DFT results

With PBEsol, we obtain for the (110) face of Cs2PtF6 (#225) (6.3 Å slab) an electron affinity of 3.71 eV.

Calculations on a sheet of gamma-InSe (R3m) (1 layer) with SCAN+rVV10 yield an ionisation energy of 6.17 eV.

Calculations on copper incorporated on the mercury sublattice (site 1 of 2) in AgHg2InS4 (#8) (substituted fraction x = 1/8) with HSE06 (remark: doubtful: a missing or small moment may come from starting with too little spin, or none) yield a computed HOMO-LUMO energy gap ΔEHL of 0.000 eV.

With r2SCAN+rVV10, we obtain for a neutral vacancy on the germanium sublattice in HfFe4Ge2 (#136) (28-atom supercell) a density of states N(E) averaged over approximately EF ± 0.4 eV of 0.645 states/eV per atom, an electron spin polarization in an energy window around EF of -34.29 %, a total magnetization of the cell of 39.05 μ_B and a highest spin moment of any atom of 2.849 μ_B.

Calculations on nickel incorporated on the zinc sublattice in chalcopyrite ZnSnP2 (#122) (substituted fraction x = 1/8) with r2SCAN (remark: doubtful: the moment doesn't fit the electron count, so bands are partly filled on this k-mesh) yield a total magnetization of the cell of 1.19 μ_B and a highest spin moment of any atom of 0.654 μ_B.

Calculations on Cu5Co2PtNi6 (#8) with EAM (force field) (remark: doubtful: the cell and its end members may not have kept one structure) yield a Cu5Co3Ni6–Cu5Pt3Ni6 mixing energy (Cm endmembers as reference) of -5.527 meV per atom.

Calculations on rhodium incorporated on the cobalt sublattice in inverse Heusler Mn2CoGa (#216) (substituted fraction x = 1/8) with PBEsol (remark: doubtful) yield a lattice parameter along the a axis of 5.690 angstrom, a ⟨d⟩ from the doped site to its 8 NNs of 2.521 angstrom and a change in average atomic volume of 1.415 %.

With PBEsol, we obtain for HfZrTi3N5 (#160) a density of states N(E) averaged over approximately EF ± 0.4 eV of 0.377 states/eV per atom.

With PBEsol, we obtain for Au3Cu7 (#12) a bulk modulus B0 of 171 GPa.

Calculations on CdHg4S2Se3 (#119) with PBEsol yield a bulk modulus B0 of 55 GPa.

With PBEsol+DMFT, we obtain for RbCrCl3 (#15) (remark: not the ground state) a largest persistent d-electron local moment in the paramagnet of 3.943 μ_B and a largest instantaneous d-shell magnetic moment of 3.995 μ_B.

Calculations on the (001) face of Au2SnBi (#59) (7.8 Å slab) with HISS yield a vacuum work function of 4.58 eV.

Calculations on gold incorporated on the magnesium sublattice in MgLa4Cu (#123) (11.1% Au substitution) with r2SCAN yield a density of states N(E) averaged over approximately EF ± 0.4 eV of 1.201 states/eV per atom.

With HSE06, we obtain for the (010) face of La2AgCu (#31) (15.0 Å slab) (remark: doubtful: it includes the strain energy of another functional's geometry) a surface formation energy of 0.93 J/m².

With r2SCAN, we obtain for a neutral magnesium antisite on the silver site in BaMg6Ag2 (#123) (36-atom supercell) an avg. 1NN radial relaxation around the defect (+ outward, − inward) of 0.068 angstrom and a largest displacement of a host atom of 0.098 angstrom.

Calculations on the (010) face of WIrO4 (#65) (13.4 Å slab) with r2SCAN yield a computed electronic band gap of 0.00 eV.

Calculations on a neutral Hf-on-Mg antisite in MgHfNi4 (F-43m) (24-atom cell, from the pure elements) with PBEsol yield an energy of formation of -0.46 eV.

With SevenNet-0 (machine-learned potential), we obtain for titanium incorporated on the zirconium sublattice in ScZrGa4 (#216) (substituted fraction x = 1/4) a substitutional energy of 0.57 eV.

With HSE06, we obtain for lead incorporated on the aluminum sublattice in SrAl2P2 (#194) (substituted fraction x = 1/12) (remark: doubtful) a computed maximum bandgap in the neighbourhood of the Fermi energy of 0.449 eV, a total magnetization of the cell of 0.500 μ_B and a highest spin moment of any atom of 0.022 μ_B.

Calculations on Cs3RbAg2Bi2 (#6) with LDA (remark: doubtful: it includes the strain energy of another functional's geometry) yield an E_form of -0.35 eV atom⁻¹.

Calculations on the (110) face of InSn3Se4 (#123) (11.8 Å slab) with HSE06 (remark: doubtful: it includes the strain energy of another functional's geometry) yield a surface formation energy of 0.10 J/m².

With PBEsol, we obtain for the (10-10) surface of UPdSn (P63/mmc) (17.0 Å film) a vacuum work function of 4.70 eV.

Calculations on the (001) face of ZrRh8Sb2 (#71) (18.2 Å slab) with HSEsol (remark: doubtful: it includes the strain energy of another functional's geometry) yield a surface formation energy of 2.15 J/m².

With SCAN, we obtain for the (001) face of LiO2 (#61) (11.0 Å slab) an ionisation energy of 5.26 eV.

With r2SCAN, we obtain for Bi substituting for Ti (5-fold site) in HfTi2GeO8 (Cm) (1 in 6) a total magnetization of the cell of 1 μ_B and a highest spin moment of any atom of 0.216 μ_B.

With HSE12, we obtain for the (110) face of In3Ga2Te5 (#139) (12.1 Å slab) a density of states N(E) averaged over approximately EF ± 0.2 eV of 0.313 states/eV per atom.

Calculations on the (100) face of BaEu2NiO5 (#71) (5.7 Å slab) with PBEsol yield a vacuum work function of 3.19 eV.

Calculations on Ta3MoN2 (#156) with PBEsol yield a density of states N(E) averaged over approximately EF ± 0.4 eV of 0.500 states/eV per atom.

Calculations on the (10-10) face of Sr2Au3Al6 (#189) (20.6 Å slab) with PBEsol yield a vacuum work function of 3.28 eV.

Calculations on Mn3GeC (#140) with r2SCAN yield a net magnetization of 1.51 μ_B/atom.

With HISS, we obtain for YGaF6 (#225) a computed maximum bandgap in the neighbourhood of the Fermi energy of 10.23 eV and a computed HOMO-LUMO energy gap ΔEHL of 10.23 eV.

Calculations on the (010) face of Cr4Fe (#12) (8.0 Å slab) with r2SCAN (remark: doubtful) yield a density of states N(E) averaged over approximately EF ± 0.2 eV of 0.895 states/eV per atom, an electron spin polarization in an energy window around EF of 4.69 % and a highest spin moment of any atom of 2.911 μ_B.